Relaxed structures from a DFT study of interstitial Li at the Lomer edge dislocation in Ge (Fd-3m)

They can include metastable forms and reference structures, such as a clean host or a free molecule. Learned potentials proposed many of the starting structures, and made any amorphous part.

The defect in the dipole's cell (Ge560Li, net moment 0.3 μB), relaxed in r2SCAN:
561
Lattice="19.962 -20.1924 -2.0262 19.9653 20.1924 1.9898 0 0 16.0607" pbc="T T T"
Ge 20.055 -18.035 -0.019
Ge 22.159 -16.589 -0.021
Ge 18.182 -16.542 -0.018
Ge 20.493 -12.27 -0.018
Ge 24.505 -12.273 -0.023
Ge 16.587 -12.21 -0.014
Ge 12.658 -12.084 -0.012
Ge 26.573 -10.851 -0.026
Ge 10.643 -10.762 -0.01
Ge 14.663 -10.763 -0.014
Ge 18.562 -10.793 -0.016
Ge 22.504 -10.822 -0.021
Ge 8.649 -6.772 -0.008
Ge 12.645 -6.77 -0.012
Ge 16.522 -6.607 -0.014
Ge 20.397 -6.495 -0.019
Ge 24.427 -6.46 -0.025
Ge 28.555 -6.318 -0.027
Ge 32.661 -6.317 -0.031
Ge 10.646 -5.474 -0.01
Ge 6.784 -5.264 -0.008
Ge 14.51 -5.264 -0.013
Ge 18.36 -5.058 -0.017
Ge 22.339 -5.037 -0.022
Ge 26.399 -4.965 -0.033
Ge 34.817 -4.963 -0.041
Ge 30.608 -4.789 -0.048
Ge 9.402 -1.311 -0.01
Ge 11.895 -1.31 -0.011
Ge 5.64 -0.822 -0.005
Ge 15.657 -0.821 -0.015
Ge 1.611 -0.747 -0.003
Ge 19.682 -0.749 -0.019
Ge 23.709 -0.698 -0.023
Ge 37.504 -0.694 -0.039
Ge 27.796 -0.553 -0.035
Ge 33.411 -0.551 -0.041
Ge 19.691 -19.441 1.99
Ge 22.339 -15.156 1.987
Ge 18.361 -15.128 1.992
Ge 20.4 -13.696 1.989
Ge 24.43 -13.739 1.984
Ge 16.521 -13.58 1.994
Ge 10.645 -9.426 1.998
Ge 14.663 -9.423 1.994
Ge 18.561 -9.398 1.992
Ge 22.503 -9.371 1.987
Ge 26.572 -9.349 1.982
Ge 30.608 -9.34 1.979
Ge 8.631 -8.103 1.999
Ge 12.658 -8.102 1.996
Ge 16.589 -7.979 1.993
Ge 20.492 -7.921 1.99
Ge 24.505 -7.923 1.985
Ge 28.584 -7.833 1.981
Ge 10.648 -4.173 1.998
Ge 6.873 -3.903 1.999
Ge 14.425 -3.902 1.995
Ge 18.176 -3.642 1.991
Ge 22.149 -3.608 1.987
Ge 26.226 -3.523 1.984
Ge 34.986 -3.517 1.975
Ge 30.607 -3.286 1.978
Ge 8.876 -2.598 1.998
Ge 12.421 -2.599 1.997
Ge 5.195 -2.219 2.002
Ge 16.103 -2.217 1.993
Ge 20.051 -2.152 1.989
Ge 24.054 -2.107 1.988
Ge 37.163 -2.107 1.971
Ge 28.176 -1.979 1.982
Ge 33.032 -1.979 1.976
Li 30.581 -0.366 1.979
Ge 8.279 1.971 2.001
Ge 13.018 1.971 1.994
Ge 4.111 2.112 2.006
Ge 17.181 2.113 1.989
Ge 21.192 2.157 1.987
Ge 25.131 2.229 1.984
Ge 36.076 2.229 1.974
Ge 28.824 2.62 1.98
Ge 32.386 2.618 1.979
Ge 10.648 3.24 1.998
Ge 6.307 3.496 2.002
Ge 14.986 3.499 1.994
Ge 19.091 3.608 1.99
Ge 23.061 3.653 1.986
Ge 26.81 3.912 1.981
Ge 34.397 3.912 1.977
Ge 30.605 4.183 1.979
Ge 8.623 7.824 1.999
Ge 12.67 7.826 1.996
Ge 16.748 7.923 1.992
Ge 20.758 7.926 1.987
Ge 24.663 7.983 1.984
Ge 28.594 8.107 1.981
Ge 10.646 9.334 1.997
Ge 14.68 9.345 1.994
Ge 18.748 9.375 1.99
Ge 22.69 9.402 1.985
Ge 26.588 9.428 1.983
Ge 24.738 13.585 1.983
Ge 16.83 13.737 1.992
Ge 20.862 13.7 1.988
Ge 22.9 15.135 1.986
Ge 18.92 15.158 1.988
Ge 20.053 -18.035 3.998
Ge 22.158 -16.59 3.994
Ge 18.179 -16.545 3.999
Ge 20.493 -12.27 3.998
Ge 24.504 -12.273 3.992
Ge 16.587 -12.21 4.002
Ge 12.657 -12.085 4.004
Ge 26.573 -10.851 3.99
Ge 10.643 -10.763 4.005
Ge 14.662 -10.764 4.002
Ge 18.561 -10.793 4
Ge 22.503 -10.822 3.994
Ge 8.649 -6.772 4.007
Ge 12.645 -6.771 4.003
Ge 16.522 -6.607 4.001
Ge 20.397 -6.495 3.997
Ge 24.427 -6.46 3.993
Ge 28.555 -6.318 3.99
Ge 32.66 -6.317 3.986
Ge 10.646 -5.474 4.005
Ge 6.784 -5.264 4.007
Ge 14.51 -5.264 4.003
Ge 18.36 -5.058 3.999
Ge 22.338 -5.038 3.996
Ge 26.399 -4.965 4
Ge 34.817 -4.963 3.991
Ge 30.608 -4.789 4.005
Ge 9.402 -1.31 4.005
Ge 11.895 -1.31 4.005
Ge 5.64 -0.822 4.011
Ge 15.657 -0.821 4
Ge 1.61 -0.747 4.014
Ge 19.682 -0.749 3.998
Ge 23.709 -0.698 3.998
Ge 37.503 -0.694 3.982
Ge 27.796 -0.553 3.999
Ge 33.412 -0.551 3.992
Ge 7.869 0.556 4.009
Ge 13.428 0.557 4.002
Ge 3.765 0.696 4.013
Ge 17.53 0.699 3.997
Ge 21.559 0.754 3.995
Ge 25.571 0.836 3.991
Ge 35.639 0.835 3.981
Ge 29.336 1.33 3.999
Ge 31.869 1.329 3.996
Ge 10.648 4.775 4.006
Ge 6.44 4.957 4.01
Ge 14.852 4.959 4.001
Ge 18.911 5.039 3.997
Ge 22.885 5.066 3.995
Ge 26.74 5.271 3.991
Ge 34.472 5.271 3.986
Ge 30.607 5.484 3.987
Ge 8.597 6.308 4.007
Ge 12.696 6.31 4.004
Ge 16.821 6.458 4
Ge 20.848 6.501 3.996
Ge 24.726 6.612 3.992
Ge 28.606 6.776 3.989
Ge 32.607 6.778 3.985
Ge 14.683 10.847 4.002
Ge 18.752 10.825 3.998
Ge 22.694 10.796 3.993
Ge 26.592 10.768 3.991
Ge 24.667 12.214 3.991
Ge 16.749 12.273 4
Ge 20.763 12.274 3.995
Ge 12.67 12.362 4.004
Ge 19.11 16.589 3.998
Ge 23.087 16.551 3.994
Ge 21.211 18.039 3.995
Ge 19.688 -19.443 6.005
Ge 22.338 -15.157 6.003
Ge 18.36 -15.13 6.008
Ge 20.398 -13.697 6.004
Ge 24.429 -13.739 6
Ge 16.518 -13.584 6.008
Ge 10.645 -9.426 6.013
Ge 14.663 -9.423 6.009
Ge 18.561 -9.399 6.008
Ge 22.503 -9.371 6.002
Ge 26.572 -9.348 5.998
Ge 30.608 -9.338 5.995
Ge 8.631 -8.103 6.015
Ge 12.658 -8.102 6.011
Ge 16.589 -7.979 6.009
Ge 20.492 -7.922 6.006
Ge 24.505 -7.923 6.001
Ge 28.584 -7.83 5.999
Ge 10.648 -4.173 6.013
Ge 6.873 -3.903 6.015
Ge 14.425 -3.902 6.011
Ge 18.177 -3.641 6.006
Ge 22.154 -3.605 6.003
Ge 26.26 -3.497 6
Ge 34.955 -3.493 5.992
Ge 30.606 -3.239 5.999
Ge 8.875 -2.598 6.013
Ge 12.421 -2.599 6.012
Ge 5.194 -2.219 6.018
Ge 16.104 -2.217 6.008
Ge 20.053 -2.153 6.005
Ge 24.065 -2.111 6.005
Ge 37.152 -2.11 5.988
Ge 28.233 -1.973 6.001
Ge 32.978 -1.973 5.995
Ge 8.279 1.971 6.016
Ge 13.018 1.971 6.01
Ge 4.11 2.112 6.021
Ge 17.181 2.114 6.005
Ge 21.193 2.157 6.004
Ge 25.134 2.222 6.004
Ge 36.073 2.223 5.994
Ge 28.833 2.613 6.02
Ge 32.377 2.609 6.016
Ge 10.648 3.24 6.013
Ge 6.307 3.496 6.017
Ge 14.986 3.499 6.009
Ge 19.092 3.608 6.005
Ge 23.065 3.65 6.002
Ge 26.817 3.903 5.995
Ge 34.39 3.903 5.99
Ge 30.606 4.183 5.994
Ge 8.623 7.824 6.015
Ge 12.67 7.826 6.012
Ge 16.748 7.922 6.008
Ge 20.759 7.926 6.003
Ge 24.663 7.983 6
Ge 28.595 8.106 5.998
Ge 10.647 9.334 6.014
Ge 14.68 9.345 6.011
Ge 18.748 9.374 6.006
Ge 22.69 9.402 6.001
Ge 26.589 9.427 5.998
Ge 24.738 13.585 5.999
Ge 16.83 13.738 6.009
Ge 20.862 13.7 6.004
Ge 22.9 15.135 6.001
Ge 18.92 15.158 6.006
Ge 20.053 -18.035 8.012
Ge 22.157 -16.59 8.009
Ge 18.176 -16.549 8.013
Ge 20.493 -12.27 8.012
Ge 24.504 -12.273 8.007
Ge 16.586 -12.212 8.016
Ge 12.658 -12.086 8.018
Ge 26.573 -10.85 8.005
Ge 10.643 -10.764 8.02
Ge 14.662 -10.764 8.017
Ge 18.56 -10.795 8.014
Ge 22.503 -10.822 8.01
Ge 8.648 -6.772 8.022
Ge 12.645 -6.77 8.018
Ge 16.522 -6.607 8.016
Ge 20.398 -6.494 8.012
Ge 24.43 -6.456 8.007
Ge 28.556 -6.311 8.004
Ge 32.659 -6.309 8
Ge 10.646 -5.474 8.02
Ge 6.784 -5.264 8.022
Ge 14.51 -5.264 8.018
Ge 18.36 -5.058 8.014
Ge 22.34 -5.036 8.011
Ge 26.4 -4.959 8.007
Ge 34.815 -4.957 7.999
Ge 30.607 -4.778 8.005
Ge 9.402 -1.31 8.021
Ge 11.895 -1.31 8.02
Ge 5.639 -0.822 8.026
Ge 15.657 -0.821 8.015
Ge 1.609 -0.746 8.028
Ge 19.684 -0.749 8.012
Ge 23.714 -0.697 8.012
Ge 37.499 -0.693 7.995
Ge 27.813 -0.558 8.006
Ge 33.396 -0.556 8
Ge 7.868 0.555 8.024
Ge 13.429 0.557 8.017
Ge 3.764 0.695 8.028
Ge 17.531 0.699 8.012
Ge 21.562 0.752 8.01
Ge 25.586 0.824 8.008
Ge 35.624 0.824 7.998
Ge 29.358 1.3 8.011
Ge 31.851 1.3 8.009
Ge 10.647 4.775 8.021
Ge 6.44 4.957 8.025
Ge 14.853 4.959 8.016
Ge 18.911 5.039 8.012
Ge 22.887 5.064 8.01
Ge 26.742 5.265 8.005
Ge 34.47 5.265 8
Ge 30.607 5.48 8.006
Ge 8.597 6.308 8.023
Ge 12.696 6.309 8.019
Ge 16.821 6.458 8.016
Ge 20.85 6.5 8.011
Ge 24.728 6.609 8.006
Ge 28.606 6.773 8.004
Ge 32.607 6.774 8
Ge 14.683 10.847 8.018
Ge 18.752 10.826 8.013
Ge 22.694 10.796 8.008
Ge 26.592 10.768 8.006
Ge 24.667 12.214 8.006
Ge 16.749 12.273 8.016
Ge 20.763 12.274 8.011
Ge 12.67 12.363 8.022
Ge 19.105 16.592 8.014
Ge 23.086 16.552 8.01
Ge 21.208 18.039 8.011
Ge 19.688 -19.443 10.019
Ge 22.338 -15.157 10.017
Ge 18.36 -15.13 10.02
Ge 20.398 -13.697 10.018
Ge 24.429 -13.739 10.014
Ge 16.519 -13.584 10.024
Ge 10.645 -9.426 10.027
Ge 14.663 -9.423 10.024
Ge 18.561 -9.399 10.022
Ge 22.504 -9.369 10.017
Ge 26.573 -9.347 10.012
Ge 30.608 -9.336 10.01
Ge 8.631 -8.103 10.029
Ge 12.658 -8.102 10.026
Ge 16.589 -7.978 10.023
Ge 20.492 -7.921 10.02
Ge 24.506 -7.921 10.015
Ge 28.584 -7.828 10.011
Ge 10.648 -4.173 10.028
Ge 6.873 -3.903 10.03
Ge 14.425 -3.902 10.026
Ge 18.177 -3.641 10.021
Ge 22.155 -3.604 10.017
Ge 26.261 -3.498 10.014
Ge 34.953 -3.494 10.005
Ge 30.606 -3.238 10.009
Ge 8.875 -2.598 10.028
Ge 12.421 -2.599 10.027
Ge 5.194 -2.219 10.033
Ge 16.104 -2.217 10.023
Ge 20.054 -2.153 10.02
Ge 24.067 -2.112 10.018
Ge 37.15 -2.111 10.001
Ge 28.232 -1.973 10.013
Ge 32.979 -1.973 10.006
Ge 8.279 1.971 10.031
Ge 13.018 1.971 10.025
Ge 4.11 2.112 10.036
Ge 17.182 2.113 10.02
Ge 21.194 2.157 10.017
Ge 25.141 2.221 10.014
Ge 36.068 2.222 10.005
Ge 28.829 2.602 10.01
Ge 32.381 2.6 10.009
Ge 10.648 3.24 10.028
Ge 6.307 3.495 10.032
Ge 14.987 3.499 10.024
Ge 19.093 3.607 10.02
Ge 23.068 3.646 10.016
Ge 26.822 3.902 10.012
Ge 34.385 3.903 10.008
Ge 30.605 4.171 10.009
Ge 8.623 7.825 10.03
Ge 12.67 7.826 10.027
Ge 16.748 7.923 10.023
Ge 20.758 7.926 10.018
Ge 24.665 7.981 10.014
Ge 28.594 8.105 10.011
Ge 10.646 9.335 10.029
Ge 14.68 9.346 10.026
Ge 18.748 9.375 10.021
Ge 22.691 9.401 10.015
Ge 26.589 9.427 10.013
Ge 24.737 13.585 10.014
Ge 16.827 13.741 10.023
Ge 20.861 13.701 10.019
Ge 22.899 15.135 10.017
Ge 18.919 15.159 10.02
Ge 20.053 -18.035 12.026
Ge 22.157 -16.59 12.024
Ge 18.179 -16.545 12.027
Ge 20.493 -12.269 12.026
Ge 24.505 -12.273 12.022
Ge 16.587 -12.21 12.03
Ge 12.657 -12.085 12.032
Ge 26.573 -10.85 12.019
Ge 10.643 -10.763 12.035
Ge 14.662 -10.764 12.031
Ge 18.561 -10.793 12.029
Ge 22.504 -10.822 12.024
Ge 8.649 -6.772 12.037
Ge 12.645 -6.77 12.033
Ge 16.522 -6.607 12.031
Ge 20.398 -6.494 12.027
Ge 24.43 -6.456 12.022
Ge 28.556 -6.311 12.019
Ge 32.658 -6.309 12.015
Ge 10.646 -5.474 12.035
Ge 6.784 -5.264 12.037
Ge 14.51 -5.264 12.033
Ge 18.36 -5.058 12.029
Ge 22.339 -5.037 12.025
Ge 26.4 -4.959 12.021
Ge 34.815 -4.957 12.012
Ge 30.607 -4.778 12.014
Ge 9.402 -1.311 12.036
Ge 11.895 -1.31 12.035
Ge 5.639 -0.822 12.041
Ge 15.657 -0.821 12.03
Ge 1.609 -0.747 12.043
Ge 19.684 -0.749 12.027
Ge 23.714 -0.697 12.024
Ge 37.499 -0.693 12.008
Ge 27.813 -0.558 12.018
Ge 33.396 -0.556 12.012
Ge 7.868 0.555 12.039
Ge 13.428 0.557 12.032
Ge 3.764 0.695 12.043
Ge 17.531 0.699 12.027
Ge 21.562 0.752 12.025
Ge 25.586 0.824 12.021
Ge 35.624 0.824 12.01
Ge 29.358 1.3 12.009
Ge 31.85 1.3 12.008
Ge 10.648 4.775 12.036
Ge 6.44 4.957 12.04
Ge 14.853 4.959 12.031
Ge 18.911 5.039 12.027
Ge 22.887 5.064 12.022
Ge 26.742 5.265 12.019
Ge 34.47 5.266 12.015
Ge 30.608 5.479 12.013
Ge 8.597 6.308 12.037
Ge 12.696 6.31 12.034
Ge 16.822 6.458 12.03
Ge 20.85 6.5 12.025
Ge 24.728 6.609 12.022
Ge 28.606 6.772 12.019
Ge 32.607 6.774 12.015
Ge 14.682 10.849 12.033
Ge 18.751 10.827 12.028
Ge 22.694 10.796 12.022
Ge 26.592 10.768 12.02
Ge 24.667 12.214 12.021
Ge 16.748 12.275 12.03
Ge 20.763 12.274 12.025
Ge 12.669 12.366 12.034
Ge 19.104 16.593 12.028
Ge 23.085 16.552 12.025
Ge 21.208 18.039 12.025
Ge 19.691 -19.441 14.034
Ge 22.339 -15.156 14.032
Ge 18.361 -15.128 14.035
Ge 20.4 -13.695 14.033
Ge 24.43 -13.739 14.029
Ge 16.521 -13.581 14.038
Ge 10.645 -9.426 14.042
Ge 14.663 -9.423 14.039
Ge 18.561 -9.398 14.037
Ge 22.503 -9.371 14.032
Ge 26.572 -9.348 14.027
Ge 30.608 -9.338 14.024
Ge 8.631 -8.103 14.045
Ge 12.658 -8.102 14.041
Ge 16.589 -7.979 14.039
Ge 20.492 -7.921 14.035
Ge 24.505 -7.923 14.028
Ge 28.584 -7.83 14.023
Ge 10.648 -4.173 14.043
Ge 6.873 -3.903 14.045
Ge 14.425 -3.902 14.041
Ge 18.177 -3.641 14.036
Ge 22.154 -3.605 14.031
Ge 26.26 -3.497 14.027
Ge 34.955 -3.493 14.019
Ge 30.606 -3.238 14.02
Ge 8.875 -2.598 14.043
Ge 12.421 -2.599 14.042
Ge 5.194 -2.219 14.048
Ge 16.104 -2.217 14.038
Ge 20.053 -2.153 14.035
Ge 24.065 -2.111 14.031
Ge 37.152 -2.11 14.014
Ge 28.233 -1.973 14.024
Ge 32.978 -1.973 14.017
Ge 8.279 1.971 14.046
Ge 13.018 1.971 14.04
Ge 17.181 2.113 14.034
Ge 21.193 2.157 14.031
Ge 25.134 2.223 14.024
Ge 36.073 2.223 14.015
Ge 28.832 2.612 14.001
Ge 32.377 2.61 14.001
Ge 10.648 3.24 14.043
Ge 6.307 3.496 14.047
Ge 14.986 3.499 14.039
Ge 19.092 3.608 14.035
Ge 23.065 3.65 14.03
Ge 26.817 3.903 14.029
Ge 34.39 3.903 14.025
Ge 30.606 4.182 14.025
Ge 8.623 7.825 14.044
Ge 12.67 7.826 14.041
Ge 16.748 7.922 14.037
Ge 20.758 7.926 14.031
Ge 24.663 7.983 14.028
Ge 28.595 8.106 14.025
Ge 10.646 9.335 14.043
Ge 14.68 9.345 14.04
Ge 18.748 9.374 14.035
Ge 22.69 9.402 14.03
Ge 26.589 9.427 14.028
Ge 24.737 13.585 14.029
Ge 16.827 13.741 14.038
Ge 20.861 13.701 14.034
Ge 22.899 15.135 14.031
Ge 18.919 15.159 14.035
Ge 4.11 2.112 14.051
Ge 13.429 0.557 16.048
Ge 17.53 0.699 16.042
Ge 21.559 0.754 16.04
Ge 25.571 0.836 16.038
Ge 35.639 0.835 16.027
Ge 29.337 1.33 16.021
Ge 31.87 1.329 16.021
Ge 14.852 4.959 16.046
Ge 18.911 5.039 16.042
Ge 22.885 5.066 16.037
Ge 26.74 5.271 16.033
Ge 34.472 5.271 16.028
Ge 30.607 5.484 16.032
Ge 12.696 6.31 16.049
Ge 16.821 6.458 16.045
Ge 20.848 6.501 16.04
Ge 24.725 6.612 16.036
Ge 28.606 6.776 16.034
Ge 32.607 6.778 16.03
Ge 14.683 10.847 16.047
Ge 18.752 10.825 16.043
Ge 22.694 10.796 16.038
Ge 26.592 10.768 16.035
Ge 24.667 12.214 16.036
Ge 16.75 12.273 16.043
Ge 20.763 12.274 16.04
Ge 12.67 12.363 16.046
Ge 19.105 16.592 16.043
Ge 23.086 16.552 16.04
Ge 21.208 18.039 16.04
Ge 7.869 0.555 16.054
Ge 3.765 0.695 16.058
Ge 10.647 4.775 16.051
Ge 6.44 4.957 16.055
Ge 8.597 6.308 16.052
